- CsInO6Pb2 (C2/m, monoclinic): HSE06 hybrid DFT computed E_g 2.86 eV